Calculated properties

compound, symmetry, case, functional, remark, result, experiment
ZnAlSbTe, Pmn2_1, -, G0W0 with the Wannier-Mott model (from r²SCAN), with the binding by the Wannier-Mott model, calculated optical gap by G0W0 and the Bethe-Salpeter equation 2.34 eV; energy of the lowest direct exciton by G0W0 and the Bethe-Salpeter equation 2.34 eV, -
pyrite-type tin dioxide, -, (111) face, r2SCAN meta-GGA, -, ionization energy 8.02 eV, SnO2 (P42/mnm): ionisation energy = 7.9 eV
Na6BeO4, P6_3mc, -, r2SCAN meta-GGA, -, density 2.75 g/cm³; energy above competing phases 26 meV/atom; cohesive energy 3.63 eV/atom, -
As2O2S, P1, -, "Meep, on r²SCAN+rVV10 with the gap of HSE06", -, wire-grid extinction ratio at 193 nm 53.4 dB; wire-grid transmittance at 193 nm 28 %, -
TiIr3O8, Immm, "double counting: following, bands: r2scan, kelvin: 600", r²SCAN+DMFT at 600 K, with mostly assumed scattering, paramagnet's electronic thermal conductivity at 600 K by DMFT 7.7 W/(m K), -
Ti6CuCd, Pm-3, -, r2SCAN meta-GGA, -, volume 16.6 Å³ per atom, -
RuBe3, Pmmn, (012) face, r2SCAN meta-GGA, -, work function 5.03 eV, -
Na2Ca2N, P-3m1, spin-orbit: if heavy, r2SCAN meta-GGA, -, "phonon-limited resistivity at 300 K along the best direction 4.33 μΩ cm; ratio of the highest to the lowest resistivity by direction 354.64; phonon-limited resistivity at 77 K by Ziman's formula in r2SCAN, with any correction for spin-orbit coupling 1.06 μΩ cm; rise of the phonon-limited resistivity with temperature at 300 K in r2SCAN, with any correction for spin-orbit coupling 0.368 % per K; Drude lifetime of the electrons at 300 K in r2SCAN, with any correction for spin-orbit coupling 45.9 fs; plasma energy in r2SCAN, with any correction for spin-orbit coupling 4.05 eV", -
cubic boron antimonide, -, -, "r²SCAN with independent particles and G0W0's gap, at 589 nm", -, "birefringence at 589 nm, if that lies below the direct gap 0.000; refractive index at 589 nm, if that lies below the direct gap 3.40", -
Pt16Sn16S15, R3, -, r2SCAN meta-GGA, -, volume 19.8 Å³ per atom, -
Ti2TaRe, Fm-3m, -, DFT (PBEsol), -, calculated band gap 0.00 eV, -
Zr2AlSi, Amm2, -, r²SCAN+rVV10, -, ratio of the second-greatest to the greatest of the three principal plasma energies 0.72; share of sunlight that a flat surface absorbs 50 %; transmittance of daylight through a film 10 nm thick 26 %; plasmonic quality −ε1/ε2 at 633 nm 0.00; reflectance at 633 nm 46 %; contrast of the reflectance between polarisations at 633 nm 8 points, -
Hf2TiPt3Zn3, Pnma, -, r2SCAN meta-GGA, -, bulk modulus 148 GPa, -
TaVWRe, F-43m, -, r2SCAN meta-GGA, -, shear modulus 118 GPa; Young's modulus 309 GPa, -
MnGeO4, Cmmm, -, r2SCAN meta-GGA, -, largest atomic moment 2.46 μB; magnetisation 0.00 T; lead of parallel spins over the best other order -11 meV per magnetic atom, -
calcite-type aluminum orthoborate, -, -, "r²SCAN, from the elastic constants", -, longitudinal sound speed of a polycrystal 10.94 km/s; shear sound speed of a polycrystal 6.52 km/s; Debye temperature from the elastic constants 1067 K, -
Rb2Si4O9, P-1, (001) surface, r2SCAN meta-GGA, -, ionization energy 5.38 eV, -
MgAl2SiP4, P-42m, -, r2SCAN meta-GGA, -, density 2.32 g/cm³; cohesive energy 3.97 eV/atom, -
HfBi6Te2, P-3m1, -, r²SCAN+D4, -, density 8.79 g/cm³; energy above competing phases 52 meV/atom; states at Fermi level 0.233 per eV per atom, -
Mg3P16Te3, Pmn21, -, HSE06 hybrid DFT, -, calculated least direct gap 1.09 eV; calculated band gap with spin-orbit coupling 1.09 eV, -
NaSnS2, Fd-3m, -, DFT (PBEsol), -, volume 21.5 Å³ per atom, -
Ti2Fe7Al2Si, Immm, -, r2SCAN meta-GGA, -, formation energy -0.25 eV per atom, -
KCdGaAs2, Pnma, -, HSE06+D3, -, formation energy -0.44 eV per atom, -
CoCuAl3, P4/nmm, -, r2SCAN meta-GGA, -, shear modulus 87 GPa; Young's modulus 212 GPa, -
MgZnSb4, Pc, -, r2SCAN meta-GGA, -, volume 33.5 Å³ per atom, -
CdAs2Cl2, R-3m, (0001) face, r²SCAN+rVV10, -, surface energy 0.11 J/m², -
BaLaThCuAu2Bi4, Cc, "temperature: 300, bands: hse06, carriers: holes, doping: 19", phonons at Γ and the response to a field (r²SCAN+rVV10), -, "static permittivity, as AMSET was given it 36.5; polar phonon's effective energy 11 meV", -
K2PdTeSe, Imm2, -, HSE06 with spin-orbit coupling, -, overall share of the valence edge's spins on one axis in HSE06 99 %; valley splitting of the valence edge in HSE06 0.000 meV; share of Rashba's pattern in the valence edge's spins in HSE06 57 %, -
Ir4BeSi2, Pnma, -, DFT (PBEsol), -, "highest zone-centre line's slope with pressure 2.89 cm⁻¹ per GPa; highest zone-centre line's Grüneisen parameter 1.73; highest Raman-active line's slope with pressure 3.04 cm⁻¹ per GPa; least Grüneisen parameter of a zone-centre line above 50 cm⁻¹ 1.08; bulk modulus under hydrostatic pressure 280 GPa; highest vibration at Γ, without the longitudinal shift 466 cm⁻¹", -
SrAc2O4, I-42d, (301) face, r2SCAN meta-GGA, -, surface energy 0.98 J/m², -
Ca2FeMo3O12, C2/c, -, r²SCAN+U, -, shear modulus 33 GPa; Young's modulus 88 GPa, -
MgZnAs2, Pca2_1, -, r²SCAN+rVV10, -, formation energy -0.37 eV per atom, -